Computed values

At the MACE-MPA-0 (machine-learned potential) level, CaTiH4 (No. 166) shows a V/N of 9.3 Å³/atom.